r2SCAN run on hexagonal FeGa2Al6 (P-62m, hexagonal), (10-10) face, 12.1 Å thick finished: E_vac − EF = 4.24 eV
HSE03 run on rhombohedral SrNiSi2 (R3m, rhombohedral), (11-20) face, 9.7 Å thick finished: E_vac − EF = 3.34 eV
BEEF-vdW run on orthorhombic BaIrIn2 (Cmcm, orthorhombic), (001) face, 4.0 Å thick finished: E_vac − EF = 3.54 eV
r2SCAN run on monoclinic Y5SiSe5 (C2/m, monoclinic), (100) face, 6.1 Å thick finished: E_vac − EF = 3.50 eV
r2SCAN+SOC run on orthorhombic MoSi2 (Pnma, orthorhombic), (001) face, 4.2 Å thick finished: E_vac − EF = 3.80 eV; vs experiment: MoSi2 (I4/mmm): work function = 4.73 eV
HSEsol run on tetragonal SrCoZnP (P4/nmm, tetragonal), (101) face, 3.5 Å thick (remark: doubtful) finished: E_vac − EF = 4.02 eV
PBEsol run on Sc2InSe (R-3m), (11-20) surface, 3.6 Å film finished: E_vac − EF = 3.60 eV
WC run on MoRu2, (0001)-cut slab, about 13 Å thick, with cobalt in place of the outermost ruthenium finished: E_vac − EF = 4.13 eV
r2SCAN+D3(BJ) run on tolbachite (CuCl2) (C2/m, monoclinic), two-dimensional crystal, 2L (remark: doubtful) finished: E_vac − EF = 6.69 eV
r2SCAN run on LaFe2Si, (11-20)-cut slab, thickness: approx. 8 Å, indexing: ordered cell (remark: doubtful) finished: E_vac − EF = 3.50 eV
PBEsol run on tetragonal Ni2ZrGe2 (I4/mmm, tetragonal), (100) face, 5.7 Å thick finished: E_vac − EF = 4.50 eV
PBEsol run on BaAuGa2, (001)-cut slab, ~14 Å thick, indexed on the ordered crystal's axes, outermost Ga replaced by In finished: E_vac − EF = 3.75 eV
rev-vdW-DF2 run on tetragonal ordered Mg0.75Zn0.25Au (P4/mmm, tetragonal), (110) face, 6.9 Å thick finished: E_vac − EF = 4.50 eV
HSE06 run on CaAgCuSi2, (100)-cut slab, ca. 8 Å thick (remark: doubtful: the k-mesh, or the interpolation on it, may be too coarse) finished: E_vac − EF = 3.96 eV
MS-B86bl run on tetragonal CuZrP2 (P4/nmm, tetragonal), (100) face, 7.1 Å thick finished: E_vac − EF = 4.44 eV
r2SCAN run on orthorhombic K2CuNbSe4 (Fddd, orthorhombic), (100) face, 4.3 Å thick (remark: doubtful: a missing or small moment may come from starting with too little spin, or none) finished: E_vac − EF = 3.68 eV
PBEsol run on Y2Pd2In, (100)-cut slab, about 8 Å thick, with germanium in place of the outermost palladium finished: E_vac − EF = 3.52 eV
PBEsol run on monoclinic AuO (P2_1/c, monoclinic), (110) face, 7.8 Å thick finished: E_vac − EF = 6.29 eV
r2SCAN+SOC run on rhombohedral RhPtCu2 (R3m, rhombohedral), (11-20) face, 6.6 Å thick finished: E_vac − EF = 4.67 eV
r2SCAN run on monoclinic Pd2AuCu2 (C2/m, monoclinic), (001) face, 4.3 Å thick finished: E_vac − EF = 4.65 eV
HSE03 run on tetragonal Co3Ga2 (P4/mmm, tetragonal), (110) face, 5.9 Å thick (remark: doubtful: the cells may be in different spin or electronic states, so their differences needn't come from the stated change) finished: E_vac − EF = 4.29 eV
PBEsol run on RuB (Immm), (010) surface, 4.9 Å film finished: E_vac − EF = 5.57 eV
r2SCAN+SOC run on monoclinic Pd8Al2Sb (C2/m, monoclinic), (100) face, 6.6 Å thick finished: E_vac − EF = 4.57 eV
BEEF-vdW run on hexagonal MnAl6Si2 (P-62m, hexagonal), (10-10) face, 11.8 Å thick finished: E_vac − EF = 3.95 eV